Calculated properties

RPBE//r²SCAN+rVV10 gives the reaction O-SiMe2(NMe2)* + O → O-SiOMe(NMe2)* + Me (ligand's substitution by a radical; following O-H* + SiMe2(NMe2)2 → O-SiMe2(NMe2)* + HNMe2; the grafted Si is bonded to one O of the surface) on α-cristobalite SiO2(101) with 4.9 single silanols per nm² (1.63 nm² cell) (remark: not checked against measurements) a reaction energy with reactants and products at infinite separation of -2.09 eV.

r²SCAN on r²SCAN+rVV10 geometries gives the reaction In-O + HBr → In-Br + H-O of one molecule with one In-O bond in non-crystalline In<sub>2</sub>O<sub>3</sub> (attack at the In of one InO6 unit, on a typical 2.19 Å bond whose leaving O is shared by 4 In at 97°, 98° and 99° to it) (remark: the same calculation in r2SCAN+rVV10 missed its lab check on reaction energies; a learned potential made the glass; other bonds change too; the search is unsure in glasses with a metal; the molecule falls apart with no barrier) an overall reaction energy from the free gas molecule and guest-free glass to the product (negative if downhill) of 1.54 eV.

RPBE//rev-vdW-DF2 gives CH<sub>3</sub>CCHNCH<sub>3</sub>* → CH<sub>3</sub>NCHCCH<sub>2</sub>* + H* on Al/Cu-terminated θ-CuAl<sub>2</sub>(101) (remark: not checked against measurements; the surface itself rearranges) a reaction energy relative to isolated adsorbed species, without coadsorbate interactions of 0.22 eV.

r²SCAN+rVV10//rev-vdW-DF2 predicts that the reaction cyclo[C(CH2CH3)CH2CH2CHCH]* → EtCpH* + H* on Al/Ru-terminated RuAl(110) (EtCpH: 1-ethylcyclopentadiene) (remark: not checked against measurements; the slab's lower magnetic state isn't used) has a reaction energy relative to isolated adsorbed species, without coadsorbate interactions of -0.44 eV.

RPBE//rev-vdW-DF2 gives CH<sub>3</sub>OH* dissociation into CH<sub>3</sub>* and OH* on Mo(321) with 3.6 preadsorbed N(CH<sub>3</sub>)<sub>2</sub> per nm² (surface cell area 1.11 nm²) (remark: not checked against measurements) a reaction energy relative to isolated adsorbed species, without coadsorbate interactions of -1.90 eV.

RPBE//rev-vdW-DF2 predicts that the reaction CoH(PF3)4* → Co(PF3)4* + H* on Co/Si-terminated CoSi(100) precovered with 12.8 Si per nm² (1.56 nm² cell) (remark: this method puts whole depositions too far uphill) has a reaction energy relative to isolated adsorbed species, without coadsorbate interactions of -0.75 eV.

RPBE//r²SCAN+rVV10 gives the reaction O-AlMe(OiPr)* + O → O-Al(OiPr)(CH2)* + OH (hydrogen abstraction by a radical; following O-H* + AlMe2(OiPr) → O-AlMe(OiPr)* + CH4; the grafted Al is bonded to one O and one OH of the surface) on hydroxylated α-Al<sub>2</sub>O<sub>3</sub>(0001) (15.3 bridging OH nm⁻²) (1.37 nm² supercell) (remark: not checked against measurements) a reaction energy with reactants and products at infinite separation of -0.19 eV.

r²SCAN+rVV10 gives the etch step (*Si)SiH3 + *Si-H → *Si-*Si + SiH4(g) (SiH4 leaving, with a neighbour's H; once the site has reacted with 2 H2) on Si(110) surface with each topmost Si atom bonded to one H atom (1.25 nm² surface cell) (remark: not checked against measurements; may include the relief of strain in an etched pit) a reaction energy to the pre-desorption adsorbed state of -0.07 eV.

optB88-vdW//rev-vdW-DF2 gives the reaction Ir(EtCp)(cod)* + O* → Ir(cod)* + cyclo[C(CH2CH3)(O)CHCHCHCH]* on Ir(211) (cod: 1,5-cyclooctadiene) (remark: this method puts whole depositions too far uphill; an adsorbate's ring lies on the surface, and has nearly left its metal) a reaction energy relative to isolated adsorbed species, without coadsorbate interactions of -0.84 eV.

rev-vdW-DF2 predicts that CHCHCHCHCCHCH* → CHCHCCHCCHCH* + H*, Al/Cu-terminated η2-CuAl(001), axes b < c < a (remark: not checked against measurements) has a reaction energy relative to isolated adsorbed species, without coadsorbate interactions of -0.01 eV.

r²SCAN+rVV10//rev-vdW-DF2 gives CH<sub>3</sub>OH(a) → CH<sub>2</sub>OH(a) + H(a) on the Ru(10-15) surface with a preadsorbed oxygen density of 8.9 atoms/nm² (surface cell area 1.35 nm²) (remark: not checked against measurements; the search may have missed a lower arrangement of the layer) a reaction energy relative to isolated adsorbed species, without coadsorbate interactions of 0.51 eV.

optB88-vdW//rev-vdW-DF2 predicts that the reaction Ru(PF3)2* → Ru(PF3)* + PF3* on Ru/Si-terminated CsCl-type RuSi(110) precovered with 6.2 P per nm² (surface cell area 0.97 nm²) (remark: this method puts whole depositions too far uphill; the surface itself rearranges; the layer rearranges into a higher form than its reference, and a lower one may exist) has a reaction energy relative to isolated adsorbed species, without coadsorbate interactions of 0.26 eV.